r2SCAN+rVV10 predicts that acetylacetone (enol) adsorbed on fluorinated wurtzite ZnO(10-10), with 11.9 F per nm² (coverage 0.75 per nm², intact) (remark: the surface is metastable, as it has a lower form; at best metastable, as a reacted form is lower in r2SCAN+rVV10; a bond of the surface opens) has an adsorption-induced deformation energy of the surface of 0.74 eV, an E_def(adsorbate) of 0.10 eV, an interaction energy of the strained adsorbate and surface in the distortion/interaction analysis of -2.15 eV and a non-local dispersion part of the adsorption energy of -0.37 eV. r2SCAN+rVV10 gives HNMe2 adsorbed on hydroxylated hexagonal La2O3(0001), with 10.0 OH per nm² (coverage 0.83 per nm², intact) (remark: one of several forms of this termination; the surface is metastable, as it has a lower form; a bond of the surface opens) an adsorption-induced deformation energy of the surface of 0.19 eV, an E_def(adsorbate) of 0.02 eV, an interaction energy of the strained adsorbate and surface in the distortion/interaction analysis of -1.06 eV and a non-local dispersion part of the adsorption energy of -0.32 eV. r2SCAN+rVV10 predicts that Si(OEt)4 adsorbed on bare bixbyite In2O3(111) (coverage 0.56 per nm², intact) has an adsorption-induced deformation energy of the surface of 0.40 eV, an E_def(adsorbate) of 2.67 eV, an interaction energy of the strained adsorbate and surface in the distortion/interaction analysis of -5.43 eV and a non-local dispersion part of the adsorption energy of -0.81 eV. r2SCAN+rVV10 gives Co(acac)2 adsorbed on bare Cu(111) (coverage 0.67 per nm², intact) an adsorption-induced deformation energy of the surface of 0.11 eV, an E_def(adsorbate) of 0.58 eV, an interaction energy of the strained adsorbate and surface in the distortion/interaction analysis of -2.67 eV and a non-local dispersion part of the adsorption energy of -1.23 eV. r2SCAN+rVV10 predicts that W(CO)6 on the 2×1 reconstructed Si(100) surface terminated by one H per dimer atom (coverage 0.85 per nm², intact) has an adsorption-induced deformation energy of the surface of 0.01 eV, an E_def(adsorbate) of 0.01 eV, an interaction energy of the strained adsorbate and surface in the distortion/interaction analysis of -0.44 eV and a non-local dispersion part of the adsorption energy of -0.35 eV. r2SCAN+rVV10 gives AsH3 adsorbed on amorphous Si3N4 with 4.3 NH2 and 4.3 NH per nm² (coverage 0.86 per nm², intact) (remark: one small patch, and a learned potential made the glass; the surface is metastable, as it has a lower form) an adsorption-induced deformation energy of the surface of 0.02 eV, an E_def(adsorbate) of 0.00 eV, an interaction energy of the strained adsorbate and surface in the distortion/interaction analysis of -0.38 eV, a non-local dispersion part of the adsorption energy of -0.20 eV, a ZPE change on adsorption of 0.05 eV and a largest harmonic wavenumber of the adsorbed species of 2212 cm⁻¹. r2SCAN+rVV10 predicts that H2 precursor or reactant on a fluorinated monoclinic ZrO2(-111) surface with 18.0 fluorine atoms per nm² (coverage 0.75 per nm², intact) (remark: the surface is metastable, as it has a lower form) has an adsorption-induced deformation energy of the surface of 0.01 eV, an E_def(adsorbate) of 0.00 eV, an interaction energy of the strained adsorbate and surface in the distortion/interaction analysis of -0.11 eV, a non-local dispersion part of the adsorption energy of -0.06 eV, a ZPE change on adsorption of 0.08 eV and a largest harmonic wavenumber of the adsorbed species of 4369 cm⁻¹. r2SCAN+rVV10 predicts that SiF2 on clean monoclinic HfO2(-111) (coverage 0.76 per nm², intact) (remark: a bond of the surface opens) has an adsorption-induced deformation energy of the surface of 7.06 eV, an E_def(adsorbate) of 0.04 eV, an interaction energy of the strained adsorbate and surface in the distortion/interaction analysis of -7.54 eV, a non-local dispersion part of the adsorption energy of -0.27 eV, a ZPE change on adsorption of 0.12 eV and a largest harmonic wavenumber of the adsorbed species of 1004 cm⁻¹. r2SCAN+rVV10 gives SiMe3(OMe) adsorbed on fluorinated α-Al2O3(0001), with 15.3 bridging F per nm² (coverage 0.73 per nm², intact) an adsorption-induced deformation energy of the surface of 0.01 eV, an E_def(adsorbate) of 0.01 eV, an interaction energy of the strained adsorbate and surface in the distortion/interaction analysis of -0.44 eV and a non-local dispersion part of the adsorption energy of -0.31 eV. r2SCAN+rVV10 predicts that Si2Cl6 adsorbed on dried amorphous SiO2, with strained, exposed Si and 1.4 free OH per nm² (coverage 0.69 per nm², intact) (remark: one small patch, and a learned potential made the glass; the surface is metastable, as it has a lower form; at best metastable, as a reacted form is lower in r2SCAN+rVV10) has an adsorption-induced deformation energy of the surface of 0.01 eV, an E_def(adsorbate) of 0.06 eV, an interaction energy of the strained adsorbate and surface in the distortion/interaction analysis of -0.82 eV and a non-local dispersion part of the adsorption energy of -0.57 eV. r2SCAN+rVV10 gives atomic F adsorbed on Pt(111), with a quarter layer of O in fcc hollows (2×2) (coverage 0.94 per nm²) (remark: the program warned about an electronic state) an adsorption-induced deformation energy of the surface of 0.02 eV, an interaction energy of the strained adsorbate and surface in the distortion/interaction analysis of -3.03 eV, a non-local dispersion part of the adsorption energy of -0.10 eV, a ZPE change on adsorption of 0.04 eV and a largest harmonic wavenumber of the adsorbed species of 506 cm⁻¹. r2SCAN+rVV10 gives HfCl4 adsorbed on AlN(10-10), with one OH on each top Al and one H on each top N (coverage 1.08 per nm², intact) (remark: the surface is metastable, as it has a lower form) an adsorption-induced deformation energy of the surface of 0.80 eV, an E_def(adsorbate) of 1.31 eV, an interaction energy of the strained adsorbate and surface in the distortion/interaction analysis of -4.57 eV, a non-local dispersion part of the adsorption energy of -0.51 eV, a ZPE change on adsorption of 0.02 eV and a largest harmonic wavenumber of the adsorbed species of 360 cm⁻¹. r2SCAN+rVV10 gives HCl adsorbed on a free monolayer of h-BN (coverage 0.74 per nm², intact) an adsorption-induced deformation energy of the surface of 0.01 eV, an E_def(adsorbate) of 0.01 eV, an interaction energy of the strained adsorbate and surface in the distortion/interaction analysis of -0.21 eV, a non-local dispersion part of the adsorption energy of -0.08 eV, a ZPE change on adsorption of 0.04 eV and a largest harmonic wavenumber of the adsorbed species of 2741 cm⁻¹. r2SCAN+rVV10 gives acetic acid adsorbed on bare Si0.5Ge0.5(100), with buckled dimers (p(2×2)) (coverage 0.82 per nm², intact) (remark: one random arrangement of the alloy) an adsorption-induced deformation energy of the surface of 0.25 eV, an E_def(adsorbate) of 0.34 eV, an interaction energy of the strained adsorbate and surface in the distortion/interaction analysis of -2.01 eV and a non-local dispersion part of the adsorption energy of -0.20 eV. r2SCAN+rVV10 gives GaCl3 on clean β-Ga2O3(010) (coverage 0.73 per nm², intact) (remark: the surface is metastable, as it has a lower form; at best metastable, as a reacted form is lower in r2SCAN+rVV10) an adsorption-induced deformation energy of the surface of 0.78 eV, an E_def(adsorbate) of 0.71 eV, an interaction energy of the strained adsorbate and surface in the distortion/interaction analysis of -4.40 eV, a non-local dispersion part of the adsorption energy of -0.46 eV, a ZPE change on adsorption of 0.04 eV and a largest harmonic wavenumber of the adsorbed species of 392 cm⁻¹. r2SCAN+rVV10 gives benzene adsorbed on bare Mo(110) (coverage 0.89 per nm², intact) an adsorption-induced deformation energy of the surface of 0.24 eV, an E_def(adsorbate) of 1.45 eV, an interaction energy of the strained adsorbate and surface in the distortion/interaction analysis of -4.49 eV and a non-local dispersion part of the adsorption energy of -0.65 eV. r2SCAN+rVV10 gives pyrrole adsorbed on Ir(111), with a quarter layer of O in fcc hollows (2×2) (coverage 0.98 per nm², intact) (remark: a bond of the surface opens) an adsorption-induced deformation energy of the surface of 2.59 eV, an E_def(adsorbate) of 4.34 eV, an interaction energy of the strained adsorbate and surface in the distortion/interaction analysis of -9.16 eV and a non-local dispersion part of the adsorption energy of -0.65 eV. r2SCAN+rVV10 predicts that NH3 adsorbed on bare Rh(111) (coverage 1.01 per nm², intact) has an adsorption-induced deformation energy of the surface of 0.06 eV, an E_def(adsorbate) of 0.01 eV, an interaction energy of the strained adsorbate and surface in the distortion/interaction analysis of -1.33 eV, a non-local dispersion part of the adsorption energy of -0.19 eV, a ZPE change on adsorption of 0.11 eV and a largest harmonic wavenumber of the adsorbed species of 3540 cm⁻¹. r2SCAN+rVV10 predicts that MeSO3H adsorbed on amorphous Si2N2O with 1.7 NH2, 3.4 OH and 3.4 NH per nm² (coverage 0.85 per nm², intact) (remark: one small patch, and a learned potential made the glass; the surface is metastable, as it has a lower form; at best metastable, as a reacted form is lower in r2SCAN+rVV10) has an adsorption-induced deformation energy of the surface of 0.18 eV, an E_def(adsorbate) of 0.15 eV, an interaction energy of the strained adsorbate and surface in the distortion/interaction analysis of -1.48 eV and a non-local dispersion part of the adsorption energy of -0.24 eV. r2SCAN+rVV10 gives GaCl3 on clean CoSi2(111) with a Si-Co-Si trilayer termination (coverage 0.91 per nm², intact) (remark: partly dissociated, with a bond stretched by over 18%; at best metastable, as a reacted form is lower in r2SCAN+rVV10) an adsorption-induced deformation energy of the surface of 0.17 eV, an E_def(adsorbate) of 2.80 eV, an interaction energy of the strained adsorbate and surface in the distortion/interaction analysis of -5.24 eV, a non-local dispersion part of the adsorption energy of -0.46 eV, a ZPE change on adsorption of 0.01 eV and a largest harmonic wavenumber of the adsorbed species of 426 cm⁻¹. r2SCAN+rVV10 predicts that Hf(NEtMe)4 adsorbed on Ru(0001), with a quarter layer of O in hcp hollows (2×2) (coverage 0.57 per nm², intact) has an adsorption-induced deformation energy of the surface of 0.84 eV, an E_def(adsorbate) of 2.16 eV, an interaction energy of the strained adsorbate and surface in the distortion/interaction analysis of -5.90 eV and a non-local dispersion part of the adsorption energy of -1.60 eV. r2SCAN+rVV10 gives pyrrole adsorbed on TiN(111), with a full layer of O in the places of the next N (coverage 1.08 per nm², intact) (remark: an idealized termination; a bond of the surface opens) an adsorption-induced deformation energy of the surface of 1.54 eV, an E_def(adsorbate) of 0.07 eV, an interaction energy of the strained adsorbate and surface in the distortion/interaction analysis of -2.21 eV and a non-local dispersion part of the adsorption energy of -0.27 eV. r2SCAN+rVV10 predicts that aniline adsorbed on diamond(100)-(2×1), with one H on each dimer atom (coverage 0.99 per nm², intact) has an adsorption-induced deformation energy of the surface of 0.00 eV, an E_def(adsorbate) of 0.00 eV, an interaction energy of the strained adsorbate and surface in the distortion/interaction analysis of -0.50 eV and a non-local dispersion part of the adsorption energy of -0.37 eV. r2SCAN+rVV10 gives adsorption system of HCl on hydroxylated Y2O3(111) (bixbyite), 3.1 bridging OH nm^-2 (coverage 0.52 per nm², intact) (remark: at best metastable, as a reacted form is lower in r2SCAN+rVV10) an adsorption-induced deformation energy of the surface of 0.01 eV, an E_def(adsorbate) of 0.00 eV, an interaction energy of the strained adsorbate and surface in the distortion/interaction analysis of -0.37 eV, a non-local dispersion part of the adsorption energy of -0.15 eV, a ZPE change on adsorption of 0.04 eV and a largest harmonic wavenumber of the adsorbed species of 2898 cm⁻¹. r2SCAN+rVV10 predicts that PH3 adsorbed on bare Al(111) (coverage 0.91 per nm², intact) has an adsorption-induced deformation energy of the surface of 0.02 eV, an E_def(adsorbate) of 0.05 eV, an interaction energy of the strained adsorbate and surface in the distortion/interaction analysis of -0.52 eV, a non-local dispersion part of the adsorption energy of -0.15 eV, a ZPE change on adsorption of 0.06 eV and a largest harmonic wavenumber of the adsorbed species of 2411 cm⁻¹. r2SCAN+rVV10 predicts that CO2 adsorbed on bare cubic TaN(100), distorted (coverage 0.65 per nm², intact) (remark: the thin slab distorts; the surface is metastable, as it has a lower form; a bond of the surface opens) has an adsorption-induced deformation energy of the surface of 2.27 eV, an E_def(adsorbate) of 5.02 eV, an interaction energy of the strained adsorbate and surface in the distortion/interaction analysis of -9.54 eV, a non-local dispersion part of the adsorption energy of -0.20 eV, a ZPE change on adsorption of 0.03 eV and a largest harmonic wavenumber of the adsorbed species of 1140 cm⁻¹. r2SCAN+rVV10 predicts that clean NiSi(010) with adsorbed TaCl5, face indexed in Pnma with b the shortest axis (coverage 0.89 per nm², intact) (remark: the thin slab distorts; the surface is metastable, as it has a lower form; at best metastable, as a reacted form is lower in r2SCAN+rVV10) has an adsorption-induced deformation energy of the surface of 0.49 eV, an E_def(adsorbate) of 2.37 eV, an interaction energy of the strained adsorbate and surface in the distortion/interaction analysis of -5.19 eV, a non-local dispersion part of the adsorption energy of -0.69 eV, a ZPE change on adsorption of 0.02 eV and a largest harmonic wavenumber of the adsorbed species of 411 cm⁻¹.